Calculated properties

crystal  symmetry  system  functional  remark  result
a-Ta2O5 (4.7 OH/nm²)  -  C atom (in C9H24N3Zr; bonded to 3 H and N; one of 3 alike) of the adsorbed product of the step O-H* + Zr(NEtMe)4 → O-Zr(NEtMe)3* + HNEtMe, coverage = 0.79/nm2  r2SCAN ΔSCF on r2SCAN+rVV10 geometries  not checked against measurements; one small patch, and a learned potential made the glass; the surface is metastable, as it has a lower form; the product may have lower forms  ΔBE C 1s vs. isolated Zr(NEtMe)4 molecule (C bonded to 3 H and N, 4-atom average) -0.56 eV; initial-state part of the C 1s shift (relative to C bonded to 3 H and N in gaseous Zr(NEtMe)4, a mean over 4 such atoms) 0.15 eV; final-state (screening) part of the C 1s shift (relative to C bonded to 3 H and N in gaseous Zr(NEtMe)4, a mean over 4 such atoms) -0.71 eV
a-InGaZnO (In:Ga:Zn = 2:1:2)  -  In atom (bonded to 5 O at 2.08 to 2.25 Å), quenched sample no. 6, free of defects  HSE06 on r2SCAN geometries  such values missed their lab check, which had only other elements; a learned potential made the glass  ¹¹⁵In nuclear quadrupole coupling constant (C_Q) 131 MHz
amorphous Ga-Zn oxide (Ga:Zn = 1:5)  -  Zn atom (neighbours O at 1.91, 1.99 and 2.05 Å; H at 1.69 Å; nearest metal Ga at 2.89 Å; 1.69 Å from the defect) at an O vacancy holding one H (charge -1; as H on metal; the missing O was bonded to 1 Ga and 3 Zn; nearest metals Ga at 1.6 Å, Zn at 1.7 Å, Zn at 2.1 Å, Zn at 2.2 Å and Zn at 3.0 Å)  HSE06 on r2SCAN geometries  such values missed their lab check; a learned potential made the glass; it may ionize in a larger cell; metals trap two of the electrons, and in HSE06 such forms are almost never as stable as charge +1  ⁶⁷Zn quadrupole coupling C_Q (eQV_zz/h) -17.1 MHz; quadrupolar asymmetry parameter ηQ 0.80
hcp Ru Σ7 (21-30)[0001] symmetrical tilt grain boundary with Pt impurity  -  area per solute atom of 0.61 nm²  PBEsol  only its sign in r2SCAN was checked against measurements; the host has moments that may be an artifact  Rice-Wang ΔW_sep per solute, most favorable free-surface site on either side of the fracture (< 0 embrittling) -0.49 eV
amorphous indium zinc oxide with an atomic In:Zn ratio of 2:1  -  Zn atom (bonded to 5 O; 3.85 Å from the defect) at an O vacancy holding one H (charge +1; as H on metal; the missing O was bonded to 4 In; nearest metals In at 1.9 Å, In at 2.1 Å, In at 2.4 Å, In at 2.6 Å and In at 3.3 Å)  r²SCAN  not checked against measurements; a learned potential made the glass; without the cell's charged background, about 0.2 eV higher per unit of positive charge; with the core hole its sign may differ  initial-state Zn 1s core-level binding energy shift relative to the Zn average in the defect-free film -0.16 eV; change in the atom's initial-state Zn 1s binding energy on introducing the defect 0.02 eV
a-InGaZnO (In:Ga:Zn = 2:3:1)  -  Ga atom (bonded to 4 O; 2.75 Å from the defect) at an O vacancy (charge +2; the missing O was bonded to 2 In, 1 Ga and 1 Zn; nearest metals In at 2.3 Å, In at 2.6 Å, Zn at 2.7 Å, Ga at 2.7 Å and In at 3.4 Å)  LAK on r2SCAN geometries  such values missed their lab check; a learned potential made the glass  ⁷¹Ga NMR quadrupolar coupling parameter C_Q 24.2 MHz
cleavage by aqueous H3PO4 of the Mo–N bond in a MoO2(OH)-NHMoO2OH cluster modeling the oxidized surface of molybdenum nitride  -  1 M etchant, 3 more waters treated explicitly, bond from the metal to the incoming group forms first  PBE0-D3(BJ)/SMD//B3LYP-D4  this method missed its lab check; rough, as its top isn't a saddle; the metal has fewer neighbors than in many solids, so may react far more easily than its film; the metal may hold too few waters; ωB97M-V's barriers on metals are below measured ones; forms with a further bridge, which can be much lower, were left out  largest free energy barrier at 25 °C measured from the reactants or any preceding minimum 15.6 kJ mol⁻¹; base-10 logarithm of the per-bond Eyring rate in s⁻¹ at 25 °C and an etchant concentration of 1 mol L⁻¹ 10.1
amorphous In-Ga-Zn oxide (In:Ga:Zn = 1:3:2)  -  Zn atom (bonded to 3 O at 1.83 to 1.99 Å), defect-free, quenched sample 8  HSE06 on r2SCAN geometries  such values missed their lab check; a learned potential made the glass  ⁶⁷Zn quadrupole coupling C_Q (eQV_zz/h) 48.6 MHz
a-SiO2 (4.1 OH/nm²)  -  etch step (*O)3SiF + HBr(g) → (*O)2SiBrF + *OH (HBr breaking the Si-O back bond), fourfold-coordinated Si, initially 1.58 Å from F and 1.60/1.61/1.63 Å from its O neighbors, 1.63 Å bond dissociates, 1.45 nm² simulation cell  r2SCAN+rVV10  one patch of a glass that a learned potential made; one site of one small amorphous model; the reference surface relaxed to a lower form; the surface is metastable, as it has a lower form  Si-Br distance at the transition state (a bond that the reaction forms) 2.36 Å; O-H distance at the transition state (a bond that the reaction forms) 0.97 Å; scissile Br–H bond length in the transition structure 2.37 Å; scissile Si–O bond length in the transition structure 2.09 Å
hydroxylated monoclinic HfO2(-111), with 2.3 terminal OH and 2.3 bridging OH per nm²  -  reaction O-H* + TaF5 → O-TaF4* + HF (first ligand exchange), 1.31 nm² cell  transition-state theory on rev-vdW-DF2//r2SCAN+rVV10  r2SCAN+rVV10 missed its lab check on barriers; a higher saddle may lie on the way; a lower path may exist; the products lie above the transition state  lg(k/s⁻¹) for passage over the barrier from the adsorbed state at 100 °C -1.9; lg(k/s⁻¹) for passage over the barrier from the adsorbed state at 200 °C 1.2; lg(k/s⁻¹) for passage over the barrier from the adsorbed state at 300 °C 3.1; lg(k/s⁻¹) for passage over the barrier from the adsorbed state at 400 °C 4.5
(-111)-oriented monoclinic ZrO2 after surface hydroxylation (4.5 × 10¹⁴ OH/cm² in bridging sites)  -  surface O atom (bonded to 3 Zr, and to C of the adsorbate; 0.6 Å below the adsorbate-free surface's top heavy atom) beside intact adsorbed hexafluorobutadiene, coverage = 0.75/nm2  r2SCAN on r2SCAN+rVV10 geometries  -  Bader charge on O in the ground state -1.32 e; Q_Bader of O (final state, incl. core-hole charge) -0.77 e
amorphous indium gallium oxide with an atomic In:Ga ratio of 1:5  -  O atom (bonded to 1 In and 2 Ga; 2.72 Å from the defect) at interstitial H (charge -1; as H on metal; nearest metals Ga at 1.5 Å, Ga at 2.2 Å, Ga at 2.6 Å, Ga at 3.2 Å and Ga at 3.3 Å)  LAK on r2SCAN geometries  such values missed their lab check; a learned potential made the glass; usually not the lowest form at this charge  ¹⁷O C_Q 5.83 MHz
O vacancy near the interface of monoclinic-phase HfO2(001) on an amorphous SiO2 layer  -  6.0 Å into the amorphous SiO2 from interface 1, total charge 0, reaction: Si-Si + HCl → Si-Cl + H-Si  HISS  one path at one site in one model; the reactants have a lower arrangement; not checked against measurements  formation energy of the initial state from the neutral site and gas-phase HCl 0.42 eV
ZrSi2  Cmcm  free-standing 3.96 nm thick (010) film, 26 atomic layers, both faces Si-terminated and cut 2.14 Å above the next Zr layer  r²SCAN  this method missed its lab check on elements' work functions  WF 5.36 eV
amorphous In-Ga-Zn oxide (In:Ga:Zn = 1:1:4)  -  O atom (neighbours Zn at 1.88 Å (which has 4 O), Zn at 2.01 Å (4 O), In at 2.17 Å (4 O), In at 2.38 Å (4 O); 2.62 Å from the defect) at an O vacancy holding one H (charge -1; as H on metal; the missing O was bonded to 1 In, 1 Ga and 2 Zn; nearest metals Ga at 1.9 Å, Zn at 2.1 Å, In at 2.4 Å, Zn at 2.6 Å and In at 3.3 Å)  LAK ΔSCF on r2SCAN geometries  not checked against measurements; a learned potential made the glass; it may ionize in a larger cell; metals trap two of the electrons, and in HSE06 such forms are almost never as stable as charge +1; without the cell's charged background, about 0.2 eV higher per unit of positive charge  O 1s core-level shift (CLS) from the mean O binding energy in the pristine film -0.64 eV
Ca+Sn co-substituted rocksalt GaN (cation-site fractions: 8.33% Ca, 8.33% Sn)  -  cell and ions relaxed to zero stress, single Ga40Ca4Sn4N48 SQS cell  LDA  not checked against measurements  lattice constant a 4.285 Å
TiN (titanium nitride)  Fm-3m  Nb at an interstitial site  r²SCAN  not checked against measurements; it pushes an atom of Ti off its site  solution energy of Nb relative to bulk Nb 10.40 eV
PbTiO3 in its perovskite form  -  (111) film at -2% biaxial strain, space group P1, pseudocubic axes a ≤ b ≤ c, single domain at 0 K and fixed strain  r2SCAN+rVV10 with PBEsol's Born charges and ε∞  this method missed its lab check; functionals give different space groups; the cell is polar, so this may be a frozen ferroelectric's response; one mode may be slightly unstable  mean static relative permittivity 178; zero-frequency dielectric constant for E ⊥ film plane 73.6; total (electronic + ionic) dielectric constant along a 232; static permittivity in the b direction 214; static dielectric tensor component εcc 87.1
adsorbed CHOH on Ir(111) with preadsorbed Cl at 7.8 atoms/nm²  -  cell cross-section 1.03 nm^2  rev-vdW-DF2  this method missed its lab check on clean surfaces; the layer rearranges into a higher form than its reference, and a lower one may exist; the search may have missed a lower arrangement of the layer  E_form (ref. CH4(g), H2O(g), H2(g)) 1.14 eV; shift in adsorption energy vs. the clean surface (positive if weaker) 0.21 eV
amorphous ZnSnO3  -  reaction Zn-O + H2O → Zn-OH + H-O of one molecule with one Zn-O bond, at one 1.98 Å bond picked for a low product, with the attacked Zn bonded to 5 O, and the leaving O to 2 Zn and 2 Sn at angles of 94°, 102° and 108° to the bond  r2SCAN+rVV10  barely checked against measurements; a learned potential made the glass; other bonds change too; probably about 0.2 eV too low, to judge by coupled cluster on molecules; the search is unsure in glasses with a metal; includes the molecule's move from another atom, where it may react more easily; the attacked bond doesn't fully break  E_act with respect to the molecule's most favorable state next to the bond 1.59 eV
AlN(0001), with three F for every four top Al atoms  -  Cl atom (bonded to Ti; one of 2 alike) of intact adsorbed TiCl4, coverage 1.00 per nm²  HSE06 ΔSCF on r2SCAN+rVV10 geometries  its lab check passed, but had no case like this; the slab has an unscreened polarization field; the slab's own field lowers the top's lines by roughly 0.55 eV against the substrate's; a bond of the surface opens  Cl 2p3/2 core-level binding energy (CLBE, from the surface's pre-adsorption vacuum level, aligned to one measured peak) 205.12 eV
bare GaN(10-10)  -  F atom (bonded to Ga of the surface; F-surface Ga 1.78 Å) of reacted SF6 (split into F3S (on N), F (on N) and 2 × F (on Ga)), coverage 1.01 per nm²  r2SCAN+rVV10  other products may be lower  Δz above the uppermost heavy atom of the adsorbate-free surface 1.8 Å
Ga vacancy near the Al2O3/As-terminated In0.5Ga0.5As(001) interface  -  5.4 Å into the In0.5Ga0.5As from interface 2, lower As-terminated (001) In0.5Ga0.5As surface against Al2O3, 4 As nearest neighbours  HSE06  one site in one model; one charge is only metastable; the defect moves or rebonds away from this site; includes a wider rearrangement of the stack; this method missed its lab check  trap energy ET − EV for the -1/-3 transition, with respect to the a-Al2O3 valence band 4.35 eV; (-1/-3) charge transition level below the CBM of amorphous Al2O3 1.09 eV
reaction [Co(H2O)6]²⁺ + C6H18N4 ⇌ [Co(C6H18N4)(H2O)2]²⁺ + 4 H2O in aqueous solution  -  ligand, in any protonation state: triethylenetetramine  r2SCAN-D4/SMD//B3LYP-D4 with 12 explicit outer waters  the same calculation in ωB97M-V/SMD missed its lab check; the method's mean absolute error on like measurements is 2.9 log units  log10 of the stability constant at 25 °C 18.4
gaseous Se(SiMe3)2  -  name: bis(trimethylsilyl)selenium  binary-encounter-Bethe (BEB) theory on G0W0 levels//ωB97X-D3(BJ)  not checked against measurements  electron-impact ionisation rate coefficient for Maxwellian electrons at kT = 2 eV 1.1e-15 m³/s; electron-impact ionisation rate coefficient for Maxwellian electrons at kT = 3 eV 8e-15 m³/s; electron-impact ionisation rate coefficient for Maxwellian electrons at kT = 5 eV 4.9e-14 m³/s; electron-impact ionisation rate coefficient for Maxwellian electrons at kT = 10 eV 2.4e-13 m³/s
bare (0001) surface of θ-TaN ending in an Ta layer  -  ordered monolayer of the amine C4H11N (R-NH2 → RNH2*, R = butyl), packing density 3.84 molecules/nm², 2 per supercell  BEEF-vdW on rev-vdW-DF2 geometries  this kind of calculation missed its lab check; such changes were mostly too negative  ΔWF upon coating -2.54 eV
SiClI(a) → SiCl(a) + I(a) on Ti5Si3(0001)-Si/Ti  -  -  RPBE//rev-vdW-DF2  not checked against measurements; the program warned about an electronic state  reaction energy with each species adsorbed separately -0.71 eV
RuH2 on Al/Ru-terminated RuAl(110)  -  -  r2SCAN+rVV10//rev-vdW-DF2  the same calculation in rev-vdW-DF2 missed its lab check; the energy of spin polarization is rev-vdW-DF2's; some starts fell apart, so it may be short-lived; the slab's lower magnetic state isn't used  energy of formation from Ru(s) and H2(g) 0.75 eV
cleavage of chlorine from surface-bound Al(CH2CHCH2)Cl, with Al(CH2CHCH2) and Cl both staying adsorbed, on NiAl(100) terminated by aluminum  -  -  harmonic transition-state theory on r2SCAN+rVV10//rev-vdW-DF2  the same calculation in rev-vdW-DF2 missed its lab check on barriers  log10 of the rate constant of the forward reaction in s⁻¹ at 200 °C 8.7; log10 of the rate constant of the forward reaction in s⁻¹ at 300 °C 9.4; log10 of the rate constant of the forward reaction in s⁻¹ at 400 °C 9.9; log10 of the reverse reaction rate per site in s⁻¹ at unit coverages and 300 °C 7.5
AlCp adsorbed on Al-terminated Ni2Al3(10-11)  -  -  detailed balance with unit sticking on RPBE//rev-vdW-DF2  the same calculation in rev-vdW-DF2 missed its lab check on binding energies  log10 k_des (s⁻¹) at 200 °C 2.4; log10 k_des (s⁻¹) at 300 °C 4.6; log10 k_des (s⁻¹) at 400 °C 6.2
a-InGaZnO (In:Ga:Zn = 4:1:1)  -  In atom (bonded to 6 O at 2.08 to 2.29 Å), quenched sample no. 5, free of defects  HSE06 on r2SCAN geometries  such values missed their lab check, which had only other elements; a learned potential made the glass  ¹¹⁵In nuclear quadrupole coupling constant (C_Q) -130 MHz
uncovered (110) face of molybdenum  -  C atom (in C14H20HfO; bonded to 2 C and Hf, and to Mo of the surface) of reacted Hf(MeCp)2Me(OMe) (rearranged), coverage = 0.65/nm2  RPBE ΔSCF on r2SCAN+rVV10 geometries  not checked against measurements; other products may be lower  core-level C 1s binding-energy shift (relative to C bonded to H, 2 C and Hf in gaseous Hf(MeCp)2Me(OMe), a mean over 4 such atoms, after adding the adsorbate-free surface's work function) -1.99 eV